Simulation summary

compound & symmetry & theory & cell volume per atom [Å3/atom] \\
\hline
tetragonal As$_{2}$CaCu$_{2}$ & P4/nmm & vdW-DF3-opt2 & 17.6 \\